DFT results

AgAs$_2$CuS$_2$ (1 0 0) [Pmn2$_1$, No. 31], 3.9 Å thick by r²SCAN (remark: doubtful: it includes the strain energy of another functional's geometry) → surface energy σ 0.3 J/m²
In, slab cut parallel to the (001) plane, ~13 Å thick, outermost In replaced by Ti by GGA-PBE (remark: doubtful) → DOS near E$_F$ (about ±0.2 eV) 1.228 states/eV per atom
Cd$_2$HgS$_2$Se (11$\bar{2}$0) [P3m1, No. 156], 8.5 Å thick by Stillinger-Weber (force field) → surface energy σ 0.8 J/m²
AlB$_2$Re$_2$ (1 1 0) [Cmmm, No. 65], 8.8 Å thick by DFT-LDA → DOS near E$_F$ (about ±0.2 eV) 0.579 states/eV per atom
CoNi2Si6 [Immm], (100) surface, 5.7 Å film by r²SCAN → nearest-neighbor distance averaged over all atoms 2.287 Å, geometric slab thickness excluding atomic radii 3.827 Å, minimum interatomic distance 2.254 Å
GaB2Al3N6 [P31m] by GGA-PBEsol → hole eff. mass (directional harmonic avg.) 0.704 m₀, Γ-point frequency of the computational cell's topmost phonon branch 935.6 cm-1, mixing enthalpy with respect to P3m1 GaAlN$_2$ and P3m1 BAlN$_2$ -46.34 meV per atom
ordered Mg$_{0.5}$Cd$_{0.5}$S (11$\bar{2}$0) [P3m1, No. 156], 6.0 Å thick by HSE06@PBE → calculated direct gap E$_g$,dir 3.654 eV
PtNiSi2 [Pmc21], (010) surface, 5.8 Å film by r2SCAN+SOC → workfunction 4.8 eV
C$_4$HfNb$_2$Ta [P4/mmm, No. 123], $\mathrm{Sn_{Ta}}$ center, 1 out of 4 by SCAN (remark: doubtful: it includes the strain energy of another functional's geometry) → substitution energy 5.4 eV
Cu2CeGe2 [No. 139] by MACE-MPA-0 (machine-learned potential) → V/N 18 Å^3/atom
hcp Pb (0001) [P6$_3$/mmc, No. 194], 5.8 Å thick by DFT-LDA → workfunction 4.0 eV [measured: Pb (Fm-3m): work function 4.14 eV (photoelectric)]
HfTiSi4 [Amm2], Ga substituting for Si (site 3 of 4), 5% Ga by GGA-PBEsol → DOS near E$_F$ (about ±0.4 eV) 0.256 states/eV per atom